Simulation summary

an excess Al atom in non-crystalline Hf₂Si₂O₅N₂ (most stable site in each amorphous cell, cell-averaged) was studied in DD-PBE0 on r2SCAN geometries (remark: not checked against measurements; a learned potential made the glass; charge or spin leaves the guest in some cells; a charge between them is left out, as it didn't stay on the guest), where its transition level (3+/+) above Ev equals 3.18 eV.
The Mg–Ca complex (Mg_Al–Ca_Al) in sapphire (aluminum(III) oxide) (ground-state structure at each charge state q) was studied in DD-r2SCAN (remark: the pair may not be bound; not checked against measurements), where its double acceptor level (-/2-) above Ev equals 2.78 eV, its pressure coefficient of ε(-1/-2) − EV equals 8 meV/GPa and its pressure coefficient of EC − ε(-1/-2) equals 43 meV/GPa.
free-standing single layer of 1T-PtS₂ with one adsorbed palladium atom was studied in r2SCAN+rVV10+SOC (remark: such values missed their lab check), where its donor level (+/0) above Ev equals 0.20 eV, its donor level (+/0) below Ec equals 1.81 eV, its charge-state transition energy E(+1/0) on the absolute vacuum scale equals -6.40 eV, its acceptor level (0/-) above Ev equals 2.10 eV, its acceptor level (0/-) below Ec equals -0.08 eV and its charge-state transition energy E(0/-1) on the absolute vacuum scale equals -4.50 eV.
Within DD-r2SCAN, the Sn–C complex (Sn_Hf–C_O) in m-hafnium(IV) oxide (oxygen site having 3 hafnium neighbours, mean distance 2.08 Å, excess of spin-up over spin-down worth 0 μB at charge +2 and 1 μB at charge +1, charge +1 relaxed to a metastable form) (remark: it has rearranged away from the named sites; one charge is never the lowest (negative U)) is found to have a double donor level (2+/+) above Ev of 5.18 eV and a double donor level (2+/+) below Ec of 1.40 eV.
Hf on Si's site next to N on O's site in α-quartz SiO2 [P3221] (in its lowest form at each charge) was studied in DD-r2SCAN (remark: the pair may not be bound; not checked against measurements), where its donor level (+/0) above Ev equals 3.61 eV, its pressure coefficient of ε(+1/0) − EV equals 71 meV/GPa and its pressure coefficient of EC − ε(+1/0) equals 58 meV/GPa.
Within r2SCAN with HSE06 band edges, Al-site Ir (Ir_Al) in scandium aluminum nitride (ScAl₇N₈) [Cm] (ordered alloy, Wyckoff position 2a, coordinated by 4 N at an average distance of 1.91 Å) (remark: spin-orbit coupling matters here, and is left out; less sure for a partly filled d or f shell; the host's gap may be too narrow) is found to have a double acceptor level (-/2-) above Ev of 3.91 eV and a double acceptor level (-/2-) below Ec of 1.44 eV.
Interstitial Mn in Al7BN8 [Cm] (an ordered alloy) was studied in DD-RSH-CAM (remark: a lower state may be missing; less sure for a partly filled d or f shell; this method missed its lab check), where its triple donor level (3+/2+) above Ev equals 0.66 eV, its triple donor level (3+/2+) below Ec equals 5.23 eV, its double donor level (2+/+) above Ev equals 3.24 eV, its double donor level (2+/+) below Ec equals 2.66 eV, its transition level (+/-) above Ev equals 4.37 eV and its transition level (+/-) below Ec equals 1.52 eV.
The Nb–N complex (Nb_Zr–N_O) in m-zirconium(IV) oxide (ground-state structure at each charge state q) was studied in DD-r2SCAN (remark: its two charges lie on unlike sites or axes; not checked against measurements), where its acceptor level (0/-) above Ev equals 4.65 eV, its pressure coefficient of ε(0/-1) − EV equals 26 meV/GPa and its pressure coefficient of EC − ε(0/-1) equals -24 meV/GPa.
Within HSE06, Ga-site Re (Re_Ga) in gallium aluminum antimonide (GaAlSb₂) [P4̄m2] (ordered alloy) (remark: spin-orbit coupling matters here, and is left out; less sure for a partly filled d or f shell) is found to have a donor level (+/0) above Ev of 0.12 eV and a donor level (+/0) below Ec of 0.97 eV.
Within DD-RSH-CAM, W on Be's site in wurtzite BeO [P63mc] (remark: spin-orbit coupling matters here, and is left out; less sure for a partly filled d or f shell; the host's gap may be too wide) is found to have a transition level (4+/3+) above Ev of 2.16 eV, a transition level (4+/3+) below Ec of 9.50 eV, a triple donor level (3+/2+) above Ev of 3.28 eV, a triple donor level (3+/2+) below Ec of 8.38 eV, a double donor level (2+/+) above Ev of 5.95 eV and a double donor level (2+/+) below Ec of 5.72 eV.
Within HSE06 on r2SCAN geometries, an excess Ir atom in non-crystalline ZrO₂ (most stable site in each amorphous cell, cell-averaged) (remark: not checked against measurements; a learned potential made the glass) is found to have a transition level (3+/+) above Ev of 2.83 eV and a transition level (+/-) above Ev of 3.54 eV.
W-site Lu in free-standing 2H-WS₂ single layer was studied in rev-vdW-DF2 (remark: such values missed their lab check), where its donor level (+/0) above Ev equals -0.16 eV, its donor level (+/0) below Ec equals 2.03 eV, its charge-state transition energy E(+1/0) on the absolute vacuum scale equals -6.09 eV, its acceptor level (0/-) above Ev equals 0.68 eV, its acceptor level (0/-) below Ec equals 1.18 eV and its charge-state transition energy E(0/-1) on the absolute vacuum scale equals -5.25 eV.
The Al interstitial (Alᵢ) in A-type lanthanum sesquioxide was studied in G0W0 from r2SCAN + r2SCAN relaxation energies (remark: r2SCAN misplaces the host's 4f levels; a lower state may be missing; a charge may not be stable; the host's gap may be too narrow; the carriers probably lie mostly on the host's atoms; not converged with the cell's size; not checked against measurements), where its acceptor level (0/-) above Ev equals 4.96 eV.
Within HSE06, Se on F's site in CaF2 [Fm-3m] (remark: the host's gap may be too narrow; not checked against measurements) is found to have a transition level (3+/+) above Ev of 3.02 eV, a transition level (3+/+) below Ec of 6.42 eV, a donor level (+/0) above Ev of 4.26 eV, a donor level (+/0) below Ec of 5.18 eV, an acceptor level (0/-) above Ev of 5.09 eV and an acceptor level (0/-) below Ec of 4.36 eV.
Within HISS, vanadium (V, which isn't a vacancy) on Al's site in wurtzite AlN [P63mc] (net spin 1 μB at charge +1 and 2 μB at charge 0) (remark: this method missed its lab check) is found to have a donor level (+/0) above Ev of 2.40 eV and a donor level (+/0) below Ec of 4.22 eV.
Within DD-RSH-CAM + a hydrogenic model with r2SCAN's band mass, Sn-site As (As_Sn) in alpha-tin(II) oxide (remark: an unsure finite-size correction; the host's gap may be too wide; this method missed its lab check) is found to have a donor level (+/0) above Ev of 0.55 eV.
Within DD-RSH-CAM, the H interstitial (Hᵢ) in S₃SeZn₄ [P4̄3m] (ordered alloy) (remark: a lower state may be missing; this method missed its lab check) is found to have a transition level (+/-) above Ev of 2.28 eV and a transition level (+/-) below Ec of 1.43 eV.
Mg on Al's site in Al4Sb3As [P-43m] (an ordered alloy) was studied in DD-RSH-CAM (remark: spin-orbit coupling matters here, and is left out; may be too deep; this method missed its lab check), where its acceptor level (0/-) above Ev equals 0.30 eV and its acceptor level (0/-) below Ec equals 1.17 eV.
O-site C (C_O) in hafnium zirconate [Pc] (O position, neighbour shell 1 Hf + 2 Zr averaging 2.11 Å, spin moment 0 μB at q = 0, 1 μB at q = -1, metastable at q = -1) was studied in HSE06 (remark: one charge is never the lowest (negative U)), where its acceptor level (0/-) above Ev equals 3.19 eV and its acceptor level (0/-) below Ec equals 2.43 eV.
Cd-site Pb (Pb_Cd) in magnesium cadmium telluride (Mg₃CdTe₄) [P4̄3m] (ordered alloy) was studied in G0W0 from r2SCAN + r2SCAN+rVV10 relaxation energies (remark: spin-orbit coupling matters here, and is left out; the host's gap may be too narrow; not converged with the cell's size; not checked against measurements), where its donor level (+/0) above Ev equals 0.99 eV.
Mo on Ga's site in zinc-blende GaP [F-43m] (net spin 1 μB at charge 0 and 0 μB at charge -1) was studied in r²SCAN (remark: this method missed its lab check), where its acceptor level (0/-) above Ev equals 1.14 eV and its acceptor level (0/-) below Ec equals 0.70 eV.
Cu on Bi's site in rhombohedral Bi2Se3 [R-3m] was studied in HSE06 + a hydrogenic model with r2SCAN's band mass (remark: spin-orbit coupling matters here, and is left out; less sure for a partly filled d or f shell; this method missed its lab check), where its double acceptor level (-/2-) above Ev equals 0.00 eV and its double acceptor level (-/2-) below Ec equals 0.84 eV.
The Sc–Ga complex (Sc_Si–Ga_Si) in 4H-carborundum (ground-state structure at each charge state q) was studied in HSEsol (remark: the spin is unsure; not checked against measurements), where its acceptor level (0/-) above Ev equals 0.35 eV, its pressure coefficient of ε(0/-1) − EV equals 4 meV/GPa and its pressure coefficient of EC − ε(0/-1) equals -1 meV/GPa.
Cd on C's site in Si2CN4 [Aea2] was studied in r2SCAN with HSE06 band edges (remark: the host's gap may be too narrow), where its transition level (2+/0) above Ev equals 1.42 eV, its transition level (2+/0) below Ec equals 4.35 eV, its transition level (0/2-) above Ev equals 3.41 eV and its transition level (0/2-) below Ec equals 2.36 eV.